Relaxed structures from a DFT study of these cases:
- tris(tert-butoxy)(hydroxy)silane adsorbed on a full inhibitor layer of (dimethylamino)trimethylsilane (bound by SiMe3(NMe2) + H* → SiC3H9* + C2H7N; 2.8 per nm²) on amorphous SiO2 with 4.1 OH per nm²
- the reaction OH* + Si(OH)(OtBu)3 → C12H27O4Si* + H2O (Si(OH)(OtBu)3 = tris(tert-butoxy)(hydroxy)silane) at a full inhibitor layer of (dimethylamino)trimethylsilane (bound by SiMe3(NMe2) + H* → SiC3H9* + C2H7N; 2.8 per nm²) on amorphous SiO2 with 4.1 OH per nm²
- the reaction Si(OH)(OtBu)3 → C12H27O4Si* + H* (by O-H scission, and then H2O leaves to the gas; Si(OH)(OtBu)3 = tris(tert-butoxy)(hydroxy)silane) at a full inhibitor layer of (dimethylamino)trimethylsilane (bound by SiMe3(NMe2) + H* → SiC3H9* + C2H7N; 2.8 per nm²) on amorphous SiO2 with 4.1 OH per nm²
- the reaction O-[C3H9Si]* + Si(OH)(OtBu)3 → O-Si(OtBu)3* + [C3H9Si]OH (Si(OH)(OtBu)3 = tris(tert-butoxy)(hydroxy)silane) at a full inhibitor layer of (dimethylamino)trimethylsilane (bound by SiMe3(NMe2) + H* → SiC3H9* + C2H7N; 2.8 per nm²) on amorphous SiO2 with 4.1 OH per nm²
- tris(tert-butoxy)(hydroxy)silane adsorbed on a full inhibitor layer of (dimethylamino)trimethylsilane (bound by SiMe3(NMe2) + H* → SiC3H9* + C2H7N; 2.8 per nm²), less one molecule per cell, on amorphous SiO2 with 4.1 OH per nm²
- the reaction OH* + Si(OH)(OtBu)3 → C12H27O4Si* + H2O (Si(OH)(OtBu)3 = tris(tert-butoxy)(hydroxy)silane) at a full inhibitor layer of (dimethylamino)trimethylsilane (bound by SiMe3(NMe2) + H* → SiC3H9* + C2H7N; 2.8 per nm²), less one molecule per cell, on amorphous SiO2 with 4.1 OH per nm²
- the reaction Si(OH)(OtBu)3 → C12H27O4Si* + H* (by O-H scission; Si(OH)(OtBu)3 = tris(tert-butoxy)(hydroxy)silane) at a full inhibitor layer of (dimethylamino)trimethylsilane (bound by SiMe3(NMe2) + H* → SiC3H9* + C2H7N; 2.8 per nm²), less one molecule per cell, on amorphous SiO2 with 4.1 OH per nm²
- the reaction O-[C3H9Si]* + Si(OH)(OtBu)3 → O-Si(OtBu)3* + [C3H9Si]OH (Si(OH)(OtBu)3 = tris(tert-butoxy)(hydroxy)silane) at a full inhibitor layer of (dimethylamino)trimethylsilane (bound by SiMe3(NMe2) + H* → SiC3H9* + C2H7N; 2.8 per nm²), less one molecule per cell, on amorphous SiO2 with 4.1 OH per nm²

They can include metastable forms and reference structures, such as a clean host or a free molecule. Learned potentials proposed many of the starting structures, and made any amorphous part.

A slab (C24H72O64Si34), relaxed in r2SCAN+rVV10 with the first 34 atoms held:
194
Lattice="12.0481 0 0 -0.1842 12.0409 0 0 0 30" pbc="T T F"
H 6.495 8.504 6
H 1.397 2.37 6.221
H 5.891 4.253 6.189
H 11.44 11.547 6.236
O 0.269 11.591 6.618
O 0.771 2.226 6.933
O 8.161 3.645 7.092
H 10.633 4.226 7.212
Si 6.606 3.958 7.436
Si 6.571 8.685 7.449
Si 0.771 0.764 7.654
O 7.192 10.182 7.744
H 2.94 4.14 7.884
Si 9.444 3.98 8.027
O 5.941 2.668 8.148
O 7.549 7.546 8.092
O 5.076 8.57 8.086
O 2.237 0.405 8.21
O 6.488 5.182 8.481
O 9.145 0.083 8.704
O 11.695 0.874 8.784
O 9.067 5.368 8.81
O 3.884 10.753 8.875
O 9.703 2.679 8.951
Si 7.654 6.183 8.968
Si 7.948 10.878 9.001
Si 3.326 0.06 9.346
Si 10.2 1.178 9.301
Si 4.285 9.267 9.312
O 8.806 9.659 9.647
O 2.968 8.441 9.835
O 6.863 11.426 10.101
O 5.329 9.28 10.562
O 2.308 11.819 10.685
Si 3.007 4.298 9.329
O 3.019 5.894 9.456
O 4.472 1.162 9.663
Si 5.358 2.518 9.659
O 4.372 3.742 9.99
O 1.793 3.604 10.154
O 7.296 6.459 10.513
Si 2.854 7.018 10.572
O 6.546 2.644 10.762
O 10.334 1.096 10.91
Si 9.209 9.492 11.215
O 1.414 6.773 11.28
O 10.68 10.047 11.51
O 11.749 3.248 11.589
O 4.144 7.028 11.574
Si 1.316 3.313 11.679
O 9.021 7.971 11.703
Si 7.107 11.481 11.717
O 9.05 3.176 11.771
Si 10.454 2.352 11.944
Si 7.689 7.079 11.939
Si 4.982 8.392 11.911
Si 7.6 2.466 11.976
Si 1.998 0.296 12.127
O 7.894 0.881 12.075
O 8.191 10.37 12.098
O 2 1.928 12.215
O 0.303 11.865 12.373
O 6.422 7.958 12.524
O 1.732 4.571 12.648
Si 1.186 6.11 12.753
Si 11.391 10.658 12.828
O 5.894 11.229 12.764
O 4.008 9.235 12.88
O 8.013 5.951 13.032
O 2.742 11.592 13.229
O 7.058 2.876 13.448
O 11.733 6.089 13.365
O 0.235 9.415 13.361
O 10.685 1.845 13.452
O 1.942 7.204 13.704
Si 3.358 10.269 13.941
O 10.339 11.303 13.905
Si 1.139 8.489 14.34
Si 5.907 11.337 14.407
Si 10.189 0.752 14.538
Si 8.346 6.146 14.619
H 6.656 7.578 14.716
O 6.059 0.857 14.8
O 8.635 1.131 14.83
Si 7.24 1.952 14.787
H 4.168 3.227 14.782
H 4.949 4.814 14.803
O 9.722 7 14.754
Si 11.257 6.534 14.88
O 2.29 9.484 14.875
O 4.506 10.749 14.949
H 1.975 0.792 15.02
O 7.099 10.533 15.116
O 7.106 6.956 15.298
C 4.465 4.058 15.428
O 8.66 4.782 15.382
O 0.095 7.828 15.379
H 1.321 2.369 15.458
H 7.984 4.17 15.725
H 3.552 4.5 15.836
C 1.65 1.407 15.86
O 11.518 5.351 15.921
O 10.928 0.881 15.953
O 7.001 2.889 16.084
H 9.731 9.72 16.101
H -0.037 10.252 16.094
H 2.528 1.582 16.483
H 8.898 8.297 16.704
Si 7.416 10.263 16.743
Si 0.274 0.584 16.805
Si 5.594 3.505 16.798
C 9.028 9.366 16.858
H 5.948 8.294 16.958
C 0.315 10.788 16.974
H 1.363 10.525 17.129
H 4.614 1.265 17.29
H 1.54 3.751 17.335
H 6.641 5.697 17.319
H 5.056 9.787 17.349
H 8.607 0.408 17.398
H 10.187 3.094 17.442
H 6.848 0.467 17.536
C 6.01 9.265 17.456
Si 11.562 5.171 17.573
C 7.538 11.872 17.675
H 1.947 5.407 17.808
H 9.481 9.524 17.839
H 11.792 10.408 17.824
C 4.816 2.181 17.85
H 9.244 4.503 17.911
C 6.155 4.897 17.88
C 1.241 4.586 17.97
C 10.201 3.997 18.056
H 10.282 7.218 18.127
H -0.032 7.548 18.174
H 3.867 2.55 18.254
H 5.307 5.341 18.406
C 11.252 6.806 18.415
H 4.308 7.669 18.361
C 0.123 1.242 18.538
H 6.194 9.098 18.519
H 0.071 2.324 18.608
H 6.849 4.54 18.644
H 5.457 1.931 18.699
H 7.604 11.641 18.743
H 11.293 0.823 19.036
H 1.344 4.273 19.011
H 1.008 0.913 19.094
H 10.271 3.702 19.106
O 3.844 7.371 19.151
H 2.73 9.997 19.186
H 11.239 6.668 19.5
H 4.682 11.568 19.46
H 8.259 8.376 19.713
H 8.361 5.917 20.034
H 3.669 4.99 20.091
H 1.624 6.47 20.251
C 2.526 10.085 20.255
H 1.811 10.896 20.405
O 6.082 7.096 20.463
C 4.451 11.656 20.523
Si 4.596 7.742 20.557
H 2.063 9.156 20.592
H 3.964 0.464 20.662
C 8.003 8.513 20.765
O 4.789 9.337 20.798
H 7.383 9.406 20.866
C 3.809 10.372 21.027
C 8.099 6.035 21.086
H 5.38 11.852 21.062
C 3.623 4.797 21.164
H 3.075 3.865 21.321
C 1.541 6.197 21.303
C 7.255 7.288 21.278
H 8.929 8.659 21.327
H 7.544 5.152 21.407
H 0.915 5.305 21.385
H 4.639 4.67 21.54
H 9.02 6.101 21.669
H 1.05 7.013 21.839
O 3.681 7.164 21.766
C 2.924 5.943 21.889
C 3.538 10.443 22.524
C 6.864 7.455 22.741
H 2.834 11.247 22.748
H 6.25 8.347 22.879
H 3.122 9.499 22.876
H 6.295 6.589 23.084
H 4.467 10.636 23.063
C 2.84 5.658 23.381
H 7.757 7.552 23.361
H 2.232 4.771 23.568
H 3.837 5.49 23.792
H 2.391 6.505 23.901

A slab (C24H72O64Si34), relaxed in r2SCAN+rVV10 with the first 34 atoms held:
194
Lattice="12.0481 0 0 -0.1842 12.0409 0 0 0 30" pbc="T T F"
H 6.495 8.504 6
H 1.397 2.37 6.221
H 5.891 4.253 6.189
H 11.44 11.547 6.236
O 0.269 11.591 6.618
O 0.771 2.226 6.933
O 8.161 3.645 7.092
H 10.633 4.226 7.212
Si 6.606 3.958 7.436
Si 6.571 8.685 7.449
Si 0.771 0.764 7.654
O 7.192 10.182 7.744
H 2.94 4.14 7.884
Si 9.444 3.98 8.027
O 5.941 2.668 8.148
O 7.549 7.546 8.092
O 5.076 8.57 8.086
O 2.237 0.405 8.21
O 6.488 5.182 8.481
O 9.145 0.083 8.704
O 11.695 0.874 8.784
O 9.067 5.368 8.81
O 3.884 10.753 8.875
O 9.703 2.679 8.951
Si 7.654 6.183 8.968
Si 7.948 10.878 9.001
Si 3.326 0.06 9.346
Si 10.2 1.178 9.301
Si 4.285 9.267 9.312
O 8.806 9.659 9.647
O 2.968 8.441 9.835
O 6.863 11.426 10.101
O 5.329 9.28 10.562
O 2.308 11.819 10.685
Si 3.003 4.3 9.328
O 2.993 5.895 9.466
O 4.465 1.167 9.661
Si 5.35 2.522 9.654
O 4.372 3.752 9.984
O 1.797 3.585 10.144
O 7.294 6.463 10.51
Si 2.838 7.023 10.582
O 6.537 2.646 10.753
O 10.33 1.103 10.909
Si 9.214 9.501 11.218
O 1.396 6.779 11.294
O 10.682 10.052 11.547
O 11.744 3.261 11.554
O 4.136 7.028 11.576
O 9.032 3.197 11.738
Si 1.312 3.307 11.667
O 9.023 7.979 11.697
Si 7.108 11.489 11.717
Si 10.44 2.383 11.914
Si 7.693 7.086 11.932
Si 4.984 8.387 11.908
Si 7.59 2.477 11.963
Si 2.008 0.286 12.137
O 7.892 0.893 12.071
O 8.195 10.381 12.097
O 1.995 1.923 12.214
O 0.312 11.864 12.39
O 6.423 7.954 12.521
O 1.723 4.566 12.636
Si 1.17 6.101 12.765
O 5.899 11.233 12.766
O 4.014 9.239 12.87
Si 11.38 10.681 12.867
O 8.035 5.955 13.013
O 2.746 11.584 13.254
O 10.663 1.906 13.428
O 7.035 2.895 13.428
O 11.732 6.054 13.423
O 0.216 9.443 13.434
O 1.923 7.198 13.708
O 10.331 11.374 13.916
Si 3.379 10.255 13.954
Si 1.139 8.483 14.366
Si 5.929 11.343 14.41
Si 10.171 0.829 14.526
Si 8.355 6.132 14.601
H 1.52 2.239 14.739
H 4.178 3.55 14.659
O 6.042 0.868 14.788
O 8.613 1.184 14.83
Si 7.204 1.982 14.774
H 5.109 5.047 14.819
O 9.708 7.027 14.763
H 6.645 7.554 14.81
Si 11.238 6.537 14.921
O 2.339 9.425 14.883
O 4.543 10.717 14.957
O 7.159 10.582 15.1
H 1.067 11.466 15.193
O 8.686 4.747 15.324
O 7.089 6.86 15.309
C 4.522 4.307 15.369
O 0.106 7.812 15.418
H 0.691 3.465 15.695
H 7.99 4.171 15.687
C 1.279 2.548 15.761
H 3.635 4.814 15.762
O 10.92 1.044 15.923
O 11.409 5.369 16.004
O 6.937 2.932 16.059
H 9.666 9.118 16.099
H 2.224 2.778 16.254
C 1.043 11.613 16.271
H 10.056 10.794 16.512
Si 0.375 1.169 16.615
H 2.077 11.598 16.623
Si 5.526 3.567 16.747
Si 7.62 10.378 16.705
H 0.521 10.762 16.713
C 9.42 9.947 16.764
H 4.315 1.4 16.975
H 5.564 9.057 17.002
H 10.028 2.992 17.329
H 6.977 8.042 17.259
H 8.129 0.732 17.382
C 6.566 9.034 17.436
H 6.656 5.645 17.482
H 6.449 0.212 17.601
C 4.597 2.221 17.638
Si 11.092 5.237 17.634
H 3.396 7.824 17.57
C 7.308 11.938 17.677
H 8.872 4.221 17.829
H 9.376 7.021 17.805
H 9.666 9.642 17.786
H 3.534 10.361 17.834
C 9.889 3.859 17.977
C 6.093 4.845 17.967
H 11 7.689 18
H 1.222 9.025 18.04
H 3.683 2.641 18.069
H 1.211 4.081 18.053
C 10.362 6.838 18.242
H 1.336 5.827 18.268
C 0.697 4.959 18.447
C 0.196 1.348 18.458
H 5.185 1.814 18.464
H 5.232 5.305 18.461
H 6.454 9.175 18.513
C 3.559 7.75 18.649
H 6.715 4.401 18.748
H 7.502 11.727 18.734
H 11.61 0.542 18.84
H 11.827 2.294 18.793
H 4.633 7.703 18.829
H 1.183 1.233 18.917
C 3.576 10.255 18.92
H 9.972 3.527 19.016
H 3.109 6.823 19.007
C 1.43 8.968 19.11
H 4.62 10.282 19.232
H 10.237 6.811 19.329
C 2.931 8.945 19.357
H 3.054 11.1 19.376
H 0.595 4.831 19.528
H 0.97 8.059 19.503
H 0.973 9.827 19.604
H 7.327 7.128 19.673
H 3.196 4.582 20.075
H 7.948 9.508 20.097
C 7.371 6.928 20.744
O 3.099 8.827 20.788
H 4.575 3.965 21
H 6.668 6.129 20.976
H 8.381 6.594 20.992
C 3.534 4.286 21.07
H 1.658 6.309 21.101
O 5.705 8.632 21.144
C 7.972 9.322 21.171
H 2.928 3.441 21.402
O 4.298 6.473 21.535
C 7.027 8.185 21.533
H 8.997 9.069 21.452
Si 4.257 8.091 21.654
H 7.683 10.237 21.69
C 3.41 5.455 22.04
C 1.974 5.963 22.087
H 1.304 5.161 22.404
H 1.878 6.791 22.791
C 7.075 7.914 23.033
O 3.92 8.467 23.213
H 6.4 7.101 23.306
H 8.087 7.628 23.325
H 3.531 9.334 23.345
H 4.923 4.708 23.383
C 3.892 5.062 23.43
H 6.787 8.803 23.594
H 3.27 4.265 23.842
H 3.847 5.922 24.1

A slab (C24H72O64Si34), relaxed in r2SCAN+rVV10 with the first 34 atoms held:
194
Lattice="12.0481 0 0 -0.1842 12.0409 0 0 0 30" pbc="T T F"
H 6.495 8.504 6
H 1.397 2.37 6.221
H 5.891 4.253 6.189
H 11.44 11.547 6.236
O 0.269 11.591 6.618
O 0.771 2.226 6.933
O 8.161 3.645 7.092
H 10.633 4.226 7.212
Si 6.606 3.958 7.436
Si 6.571 8.685 7.449
Si 0.771 0.764 7.654
O 7.192 10.182 7.744
H 2.94 4.14 7.884
Si 9.444 3.98 8.027
O 5.941 2.668 8.148
O 7.549 7.546 8.092
O 5.076 8.57 8.086
O 2.237 0.405 8.21
O 6.488 5.182 8.481
O 9.145 0.083 8.704
O 11.695 0.874 8.784
O 9.067 5.368 8.81
O 3.884 10.753 8.875
O 9.703 2.679 8.951
Si 7.654 6.183 8.968
Si 7.948 10.878 9.001
Si 3.326 0.06 9.346
Si 10.2 1.178 9.301
Si 4.285 9.267 9.312
O 8.806 9.659 9.647
O 2.968 8.441 9.835
O 6.863 11.426 10.101
O 5.329 9.28 10.562
O 2.308 11.819 10.685
Si 3.005 4.298 9.33
O 3.013 5.895 9.459
O 4.472 1.162 9.663
Si 5.358 2.518 9.66
O 4.371 3.743 9.991
O 1.791 3.602 10.152
O 7.298 6.461 10.513
Si 2.853 7.02 10.575
O 6.545 2.645 10.764
O 10.335 1.097 10.909
Si 9.21 9.491 11.214
O 1.413 6.78 11.287
O 10.681 10.05 11.502
O 11.747 3.249 11.591
O 4.145 7.028 11.574
Si 1.315 3.315 11.679
O 9.025 7.971 11.704
Si 7.107 11.479 11.717
O 9.048 3.175 11.776
Si 10.454 2.351 11.945
Si 7.693 7.077 11.94
Si 4.984 8.391 11.912
Si 7.599 2.464 11.979
Si 1.999 0.299 12.126
O 7.894 0.879 12.072
O 8.191 10.368 12.098
O 2.001 1.931 12.215
O 0.303 11.87 12.37
O 6.422 7.952 12.527
O 1.735 4.573 12.646
Si 1.189 6.112 12.758
Si 11.396 10.657 12.82
O 5.896 11.228 12.767
O 4.007 9.234 12.88
O 8.024 5.945 13.026
O 2.745 11.595 13.227
O 0.248 9.414 13.339
O 11.737 6.085 13.372
O 10.688 1.838 13.45
O 7.051 2.866 13.451
O 1.945 7.205 13.71
Si 3.357 10.271 13.94
O 10.344 11.293 13.901
Si 1.14 8.495 14.335
Si 5.909 11.329 14.41
Si 10.19 0.741 14.532
Si 8.361 6.111 14.616
H 6.641 7.504 14.728
O 6.063 0.846 14.813
O 8.635 1.115 14.819
Si 7.244 1.942 14.789
H 4.984 4.82 14.849
O 9.726 6.981 14.765
H 4.169 3.249 14.859
Si 11.268 6.536 14.888
O 2.286 9.492 14.876
O 4.504 10.747 14.949
H 1.964 0.718 15.079
O 7.094 10.509 15.116
O 7.108 6.891 15.308
O 8.698 4.737 15.351
O 0.086 7.848 15.37
C 4.496 4.081 15.49
H 1.404 2.317 15.564
H 8.027 4.135 15.724
O 10.926 0.875 15.946
C 1.667 1.323 15.938
H 3.6 4.544 15.913
O 11.566 5.371 15.942
O 7.025 2.876 16.092
H 9.657 9.523 16.088
H -0.132 10.219 16.126
H 2.545 1.421 16.578
Si 7.376 10.211 16.744
Si 0.237 0.544 16.839
Si 5.64 3.504 16.839
H 8.789 8.194 16.847
H 5.861 8.271 16.933
C 8.963 9.268 16.891
C 0.242 10.743 17.005
H 1.288 10.461 17.14
H 4.648 1.27 17.307
H 1.536 3.679 17.332
H 4.993 9.783 17.309
H 8.604 0.338 17.387
H 6.726 5.675 17.374
C 5.935 9.243 17.429
H 10.147 3.238 17.539
H 6.847 0.422 17.553
Si 11.649 5.225 17.597
C 7.531 11.815 17.68
H 2.046 5.3 17.831
H 9.447 9.503 17.842
C 4.857 2.175 17.882
C 6.24 4.872 17.932
H 11.727 10.364 17.861
C 1.289 4.524 17.977
H 9.296 4.713 17.982
C 10.223 4.154 18.13
H 10.595 7.423 18.065
H 0.303 7.536 18.203
H 3.91 2.544 18.29
C 11.488 6.897 18.408
H 4.237 7.589 18.351
H 5.408 5.319 18.482
H 6.102 9.074 18.496
C 0.014 1.221 18.558
H 0 2.306 18.613
H 5.496 1.906 18.726
H 6.944 4.489 18.675
H 7.613 11.583 18.748
H 11.133 0.844 18.995
H 1.366 4.19 19.014
O 3.799 7.272 19.148
H 2.512 9.818 19.136
H 0.841 0.862 19.179
H 10.289 3.882 19.187
H 4.329 11.537 19.377
H 11.404 6.777 19.492
H 8.15 8.637 19.727
H 8.409 6.188 19.988
H 3.763 4.904 20.125
C 2.302 9.908 20.203
H 1.633 6.24 20.335
H 1.531 10.67 20.34
O 6.059 7.179 20.448
C 4.111 11.617 20.443
Si 4.532 7.722 20.542
H 3.575 0.383 20.59
H 1.904 8.954 20.555
O 4.614 9.331 20.748
C 7.862 8.742 20.774
H 7.162 9.575 20.866
C 8.158 6.274 21.047
C 3.562 10.297 20.967
H 5.035 11.875 20.965
C 3.776 4.732 21.203
C 7.216 7.451 21.264
H 3.313 3.762 21.401
H 7.685 5.343 21.366
C 1.599 5.974 21.392
H 8.759 8.966 21.356
H 4.814 4.694 21.538
H 1.044 5.038 21.501
H 9.081 6.41 21.615
O 3.669 7.107 21.77
C 3.016 5.833 21.936
H 1.067 6.758 21.934
C 3.292 10.369 22.465
C 6.814 7.563 22.73
H 2.532 11.122 22.683
H 2.947 9.401 22.83
H 6.126 8.397 22.88
H 4.207 10.636 22.998
H 6.322 6.647 23.062
C 3 5.568 23.435
H 7.697 7.728 23.352
H 2.472 4.638 23.657
H 4.02 5.489 23.816
H 2.501 6.387 23.955

A slab (C12H44O60Si33), relaxed in r2SCAN+rVV10 with the first 34 atoms held:
149
Lattice="12.0481 0 0 -0.1842 12.0409 0 0 0 27.5" pbc="T T F"
H 6.495 8.504 6
H 1.397 2.37 6.221
H 5.891 4.253 6.189
H 11.44 11.547 6.235
O 0.269 11.591 6.618
O 0.771 2.226 6.933
O 8.161 3.645 7.092
H 10.633 4.226 7.212
Si 6.606 3.958 7.436
Si 6.571 8.685 7.449
Si 0.771 0.764 7.654
O 7.192 10.182 7.743
H 2.94 4.14 7.884
Si 9.444 3.98 8.027
O 5.941 2.668 8.148
O 7.549 7.546 8.092
O 5.076 8.57 8.086
O 2.237 0.405 8.21
O 6.488 5.182 8.481
O 9.145 0.083 8.704
O 11.695 0.874 8.784
O 9.067 5.368 8.81
O 3.884 10.753 8.875
O 9.703 2.679 8.951
Si 7.654 6.183 8.968
Si 7.948 10.878 9
Si 3.326 0.06 9.347
Si 10.2 1.178 9.301
Si 4.285 9.267 9.312
O 8.806 9.659 9.647
O 2.968 8.441 9.835
O 6.863 11.426 10.101
O 5.329 9.28 10.562
O 2.308 11.819 10.685
Si 3.008 4.298 9.329
O 3.024 5.895 9.454
O 4.472 1.161 9.663
Si 5.357 2.517 9.658
O 4.372 3.741 9.991
O 1.793 3.605 10.152
O 7.297 6.459 10.514
Si 2.856 7.018 10.571
O 6.546 2.645 10.76
O 10.334 1.097 10.909
Si 9.21 9.491 11.214
O 1.413 6.77 11.274
O 10.682 10.047 11.506
O 11.748 3.25 11.584
O 4.144 7.029 11.575
Si 1.316 3.314 11.676
O 9.02 7.971 11.705
Si 7.108 11.479 11.718
O 9.048 3.177 11.771
Si 10.454 2.355 11.941
Si 7.687 7.08 11.94
Si 4.981 8.394 11.912
Si 7.598 2.466 11.975
Si 2 0.296 12.127
O 7.892 0.882 12.074
O 8.196 10.372 12.097
O 1.999 1.928 12.213
O 0.306 11.863 12.375
O 6.421 7.961 12.524
O 1.734 4.57 12.645
Si 1.187 6.109 12.747
Si 11.39 10.657 12.826
O 5.902 11.222 12.773
O 4.005 9.239 12.877
O 8.007 5.953 13.035
O 2.746 11.599 13.234
O 10.689 1.848 13.448
O 7.052 2.876 13.446
O 11.733 6.087 13.359
O 0.229 9.411 13.36
O 1.942 7.204 13.697
Si 3.359 10.271 13.943
O 10.338 11.306 13.899
Si 1.139 8.487 14.335
Si 5.912 11.331 14.417
Si 10.189 0.755 14.531
Si 8.344 6.143 14.622
O 6.061 0.853 14.804
O 8.636 1.137 14.822
Si 7.239 1.953 14.784
H 4.153 3.148 14.774
H 4.9 4.751 14.788
O 9.724 6.992 14.752
H 6.663 7.589 14.752
Si 11.259 6.528 14.874
O 2.286 9.486 14.87
H 1.908 0.87 14.984
O 4.509 10.741 14.953
O 7.101 10.532 15.136
O 7.111 6.949 15.316
C 4.429 3.989 15.416
O 8.657 4.776 15.381
O 0.098 7.82 15.375
H 1.33 2.435 15.551
H 7.975 4.17 15.725
H 3.504 4.414 15.815
O 10.927 0.885 15.946
C 1.638 1.437 15.876
O 11.522 5.342 15.913
O 6.992 2.891 16.082
H 0.024 10.276 16.062
H 9.786 9.798 16.163
H 2.545 1.538 16.474
H 8.936 8.327 16.609
Si 0.267 0.597 16.809
Si 5.565 3.466 16.79
Si 7.446 10.282 16.762
C 9.054 9.379 16.856
H 5.878 8.375 17.004
C 0.323 10.802 16.967
H 1.365 10.55 17.174
H 4.647 1.204 17.27
H 6.511 5.705 17.296
H 8.687 0.422 17.36
H 10.215 3.069 17.417
H 6.932 0.514 17.524
H 1.552 3.751 17.461
C 6.053 9.314 17.531
H 5.121 9.883 17.538
Si 11.546 5.171 17.566
H 1.922 5.454 17.746
C 7.613 11.908 17.661
C 4.826 2.118 17.84
H 11.757 10.408 17.778
H 9.245 4.456 17.898
C 6.07 4.888 17.869
H 9.464 9.454 17.866
C 10.21 3.966 18.039
C 1.235 4.643 18.003
H 11.895 7.581 18.086
H 3.868 2.459 18.245
H 10.187 7.148 18.184
H 5.193 5.285 18.388
C 11.199 6.8 18.399
C 0.082 1.239 18.545
H 0.126 2.32 18.637
H 6.786 4.566 18.63
H 6.306 9.068 18.567
H 5.473 1.876 18.685
H 7.694 11.698 18.732
H 11.187 0.898 18.979
H 0.893 0.817 19.148
H 10.287 3.662 19.085
H 1.342 4.446 19.073
H 11.282 6.683 19.483

A slab (C12H44O60Si33), relaxed in r2SCAN+rVV10 with the first 34 atoms held:
149
Lattice="12.0481 0 0 -0.1842 12.0409 0 0 0 27.5" pbc="T T F"
H 6.495 8.504 6
H 1.397 2.37 6.221
H 5.891 4.253 6.189
H 11.44 11.547 6.235
O 0.269 11.591 6.618
O 0.771 2.226 6.933
O 8.161 3.645 7.092
H 10.633 4.226 7.212
Si 6.606 3.958 7.436
Si 6.571 8.685 7.449
Si 0.771 0.764 7.654
O 7.192 10.182 7.743
H 2.94 4.14 7.884
Si 9.444 3.98 8.027
O 5.941 2.668 8.148
O 7.549 7.546 8.092
O 5.076 8.57 8.086
O 2.237 0.405 8.21
O 6.488 5.182 8.481
O 9.145 0.083 8.704
O 11.695 0.874 8.784
O 9.067 5.368 8.81
O 3.884 10.753 8.875
O 9.703 2.679 8.951
Si 7.654 6.183 8.968
Si 7.948 10.878 9
Si 3.326 0.06 9.347
Si 10.2 1.178 9.301
Si 4.285 9.267 9.312
O 8.806 9.659 9.647
O 2.968 8.441 9.835
O 6.863 11.426 10.101
O 5.329 9.28 10.562
O 2.308 11.819 10.685
Si 3.007 4.298 9.329
O 3.021 5.895 9.456
O 4.472 1.162 9.663
Si 5.357 2.518 9.658
O 4.372 3.742 9.989
O 1.793 3.605 10.153
O 7.298 6.457 10.515
Si 2.855 7.019 10.572
O 6.545 2.646 10.762
O 10.333 1.096 10.909
Si 9.212 9.49 11.213
O 1.413 6.775 11.277
O 10.683 10.048 11.503
O 11.747 3.25 11.582
O 4.144 7.029 11.575
Si 1.315 3.315 11.677
O 9.021 7.971 11.704
Si 7.109 11.478 11.718
O 9.048 3.176 11.769
Si 10.454 2.354 11.94
Si 7.688 7.08 11.941
Si 4.981 8.394 11.912
Si 7.599 2.466 11.975
Si 2.001 0.298 12.127
O 7.891 0.881 12.073
O 8.198 10.371 12.097
O 1.999 1.93 12.214
O 0.307 11.865 12.374
O 6.422 7.962 12.524
O 1.728 4.573 12.646
Si 1.183 6.113 12.749
Si 11.393 10.657 12.823
O 5.906 11.217 12.774
O 4.004 9.237 12.879
O 8.007 5.955 13.04
O 2.748 11.599 13.23
O 10.69 1.846 13.447
O 7.057 2.874 13.448
O 11.729 6.095 13.358
O 0.233 9.412 13.354
O 1.942 7.204 13.701
Si 3.359 10.272 13.943
O 10.34 11.303 13.899
Si 1.138 8.49 14.336
Si 5.915 11.326 14.418
Si 10.194 0.752 14.53
Si 8.336 6.157 14.628
H 4.882 4.67 14.749
H 6.658 7.609 14.735
O 6.068 0.848 14.805
O 8.64 1.133 14.823
Si 7.244 1.949 14.784
H 4.134 3.068 14.791
O 9.719 7.001 14.756
Si 11.255 6.536 14.874
O 2.283 9.492 14.872
H 1.915 0.755 15.022
O 4.51 10.742 14.951
O 7.1 10.522 15.142
O 7.099 6.969 15.306
C 4.414 3.929 15.403
O 8.643 4.798 15.404
O 0.094 7.828 15.374
H 1.41 2.344 15.585
H 7.964 4.181 15.732
H 3.493 4.368 15.795
O 10.935 0.887 15.942
C 1.665 1.333 15.913
O 11.525 5.349 15.911
O 6.995 2.888 16.081
H -0.073 10.232 16.087
H 9.711 9.57 16.178
H 2.571 1.388 16.519
Si 0.248 0.552 16.828
Si 5.561 3.448 16.785
H 8.769 8.214 16.786
Si 7.412 10.267 16.774
C 8.966 9.276 16.92
H 5.753 8.439 17.007
C 0.241 10.751 16.992
H 6.442 5.722 17.248
H 1.274 10.464 17.202
H 4.692 1.174 17.3
H 8.757 0.356 17.357
H 10.2 3.116 17.45
H 1.547 3.687 17.411
H 7.01 0.542 17.51
C 5.961 9.374 17.529
H 5.055 9.983 17.514
Si 11.592 5.178 17.562
H 1.979 5.378 17.679
C 7.654 11.891 17.658
C 6.042 4.897 17.84
H 11.661 10.375 17.803
C 4.852 2.1 17.856
H 9.276 4.531 17.934
H 9.401 9.424 17.911
C 1.272 4.591 17.956
C 10.229 4.016 18.066
H 0.024 7.56 18.095
H 10.343 7.228 18.182
H 3.889 2.425 18.261
H 5.165 5.269 18.376
C 11.331 6.82 18.402
C 0.052 1.218 18.554
H 0.113 2.3 18.63
H 6.787 4.607 18.585
H 6.185 9.127 18.571
H 5.508 1.883 18.702
H 7.719 11.689 18.732
H 11.144 0.901 18.978
H 1.399 4.394 19.024
H 10.312 3.716 19.114
H 0.845 0.791 19.177
H 11.402 6.695 19.487
